Computed values

HfZrN2 (P4/mmm) (+0.8% biaxial strain in the (001) plane) was studied in GGA-PBE (remark: without LO-TO splitting), where its top zone-centre optical mode equals 498 cm-1.
the potassium cadmium chloride K3Cd2Cl7 (I4/mmm) was studied in PET-OMat-S (machine-learned potential), where its elastic stiffness coefficient c44 equals 6.48 GPa, its polycrystalline Poisson's ratio ν (Hill average) equals 0.325, its longitudinal wave velocity of the polycrystalline aggregate equals 3.613 km s⁻¹, its aggregate shear-wave velocity VS equals 1.839 km s⁻¹ and its Debye temperature ΘD from the average sound velocity equals 197.0 K.
Within GGA-PBEsol, the magnesium zinc oxide MgZn2O3 (C2/m) (+1.5% biaxial strain in the (001) plane) is found to have a lattice parameter a of 15.85 Å, a unit-cell parameter b of 3.056 Å, a c of 5.168 Å, a crystal density of 5.729 g cm⁻³, a mean nearest-neighbour distance of 2.131 Å and a distance from oxygen to the closest atom in its first coordination shell of 2.123 Å.
the titanium gold copper silicide Ti2AuCuSi4 (P-4m2) was studied in GGA-PBEsol, where its electronic density of states near the Fermi level (within about 0.2 eV) equals 0.460 states/eV per atom.
ordered MoSe0.5Te1.5 (P3m1) (+1.5% uniaxial strain along [11-20], other dimensions held) was studied in rev-vdW-DF2, where its mean nearest-neighbour distance equals 2.671 Å, its distance from selenium to the closest atom in its first coordination shell equals 2.569 Å and its largest Se–ligand distance in the first coordination shell equals 2.579 Å.
Within GGA-PBE, GeSiN2O (Cm) (remark: doubtful) is found to have a harmonic average of the effective mass of holes over crystal directions of 2.829 m0.
ordered GaTe0.25Se0.5S0.25 (R3m) was studied in PET-OMat-S+D3(BJ) (machine-learned potential), where its ΔEf equals -0.50 eV per atom.
Within DFT-LDA, GdMn2 (F-43m) (remark: not the ground state) is found to have a theoretical band-gap energy of 0.00 eV.
TaSiC2 (P-4m2) was studied in SevenNet-l3i5 (machine-learned potential), where its Hill-averaged shear modulus GH equals 45.35 GPa, its E_VRH equals 126.0 GPa, its elastic stiffness coefficient c11 equals 304.6 GPa, its elastic stiffness coefficient c12 equals 116.1 GPa, its elastic stiffness coefficient c13 equals 153.2 GPa and its elastic stiffness coefficient c33 equals 243.4 GPa.
Mn2NCl (P3m1) (on the lattice of Co2NCl) was studied in GGA-PBE, where its electronic density of states near the Fermi level (within about 0.2 eV) equals 0.787 states/eV per atom, its Fermi-surface average of vF equals 1.951 10⁵ m/s, its spin polarisation in the vicinity of the Fermi level equals 59.88 % and its largest single-site spin moment (m_max) equals 2.477 μ_B.
Within SevenNet-l3i5 (machine-learned potential), MnSi2 (Fm-3m) is found to have a lowest optical phonon frequency at Γ (imaginary shown as negative) of 238.0 cm-1.
CrSi (P63/mmc) (spins alternating (0001) planes) was studied in r²SCAN, where its largest single-site spin moment (m_max) equals 2.405 μ_B.
the silver selenide Ag2Se (Fm-3m) was studied in r²SCAN, where its longitudinal wave velocity of the polycrystalline aggregate equals 3.043 km s⁻¹, its aggregate shear-wave velocity VS equals 0.696 km s⁻¹ and its Debye temperature ΘD from the average sound velocity equals 84.79 K. When Ag2Se (P212121) is measured, the Debye temperature is 141 K (298 K).
the yttrium lead germanide YPb2Ge2 (P-3m1) was studied in WC, where its electronic density of states near the Fermi level (within about 0.2 eV) equals 0.348 states/eV per atom.
Within DFT-LDA, ZrTiO4 (I-4m2) is found to have a mean atomic volume of 12.5 A^3/atom.
Within GGA-PBEsol, Pt4GeSi (P-6m2) (on the lattice of Ni4GeSi) is found to have an electronic density of states near the Fermi level (within about 0.2 eV) of 0.386 states/eV per atom.
Within PET-MAD-S 1.6+D3(BJ) (machine-learned potential), ordered Ge0.2Si0.8C (I-4m2) (on the lattice of PbSi4C5) is found to have a bulk modulus B of 147 GPa.
Within r²SCAN, K4SbNbO6 (P3) (remark: doubtful) is found to have an electron band mass of 1.67 m0.
Ti2V2CN (C2/m) (+0.5% biaxial strain in the (001) plane) was studied in GGA-PBEsol, where its electronic density of states near the Fermi level (within about 0.4 eV) equals 0.626 states/eV per atom, its E_strain equals 0.824 meV/atom and its mean in-plane stress σ∥ (positive = tensile) equals 2.385 GPa.
Within GGA-PBE, LiAg2Al intermetallic (P4/mmm) (+1% biaxial strain in the (001) plane) is found to have a lattice parameter a of 3.246 Å, a c of 6.151 Å, a crystal density of 6.396 g cm⁻³, a mean nearest-neighbour distance of 2.760 Å, a distance from lithium to the closest atom in its first coordination shell of 2.757 Å and a largest Li–ligand distance in the first coordination shell of 2.757 Å.
In5Sn intermetallic (R32) was studied in GGA-PBE, where its ΔEf equals 0.02 eV per atom.
Within Stillinger-Weber (force field), ordered Cd0.2Hg0.4Zn0.4S (Imm2) (+1.5% biaxial strain in the (010) plane, other dimensions held) is found to have an E_strain of 5.133 meV/atom and a mean in-plane stress σ∥ (positive = tensile) of 2.362 GPa.
Within PET-MAD-S 1.6 (machine-learned potential), ordered Ta0.5Nb0.5C (R-3m) (-1.5% biaxial strain in the (0001) plane) (remark: without LO-TO splitting) is found to have a top zone-centre optical mode of 624 cm-1.
Within r²SCAN, Pd3Fe intermetallic (P4/mmm) (remark: not the ground state) is found to have an electronic density of states near the Fermi level (within about 0.4 eV) of 0.786 states/eV per atom and a largest single-site spin moment (m_max) of 3.634 μ_B. As measured, Pd3Fe (AuCu3 type, Pm-3m) has an ordered moment of 2.73 μB (for Fe, literature value, atomic order possibly incomplete).
Within r²SCAN, the rubidium vanadium tungsten oxide RbVWO6 (Ima2) is found to have a largest single-site spin moment (m_max) of 0.000 μ_B.
BAlP2 (P-4m2) (+1.5% shear strain between [110] and [001]) was studied in PET-OMat-S (machine-learned potential) (remark: without LO-TO splitting), where its top zone-centre optical mode equals 669 cm-1.
MoGa4 intermetallic (Immm) was studied in GGA-PBE, where its electronic density of states near the Fermi level (within about 0.2 eV) equals 0.318 states/eV per atom.
Within r²SCAN+D3(BJ), a free-standing 2D crystal of ordered SnSe0.75S0.25Te (+1% biaxial strain in its plane) (remark: doubtful) is found to have a work function of 5.67 eV.
ordered Sn0.5Ge0.25Si0.25O2 (Pmmm) (-0.8% uniaxial strain along [100]) was studied in rigid-ion Morse (force field), where its E_strain equals 0.773 meV/atom and its uniaxial stress (tension positive) equals -2.981 GPa.
Within GGA-PBE, Tm2Co3Si5 (Ibam) is found to have a lattice parameter a of 9.456 Å, a unit-cell parameter b of 11.26 Å and a c of 5.472 Å.
Within PBE+D3(BJ), ordered Mo0.5W0.5PI (P-6m2) (at 1 GPa) is found to have a change in cell volume of -1.366 %.
Within GGA-PBEsol, the titanium molybdenum nitride Ti3MoN2 (Imm2) (-3% biaxial strain in the (100) plane) is found to have a mean atomic volume of 11.8 A^3/atom.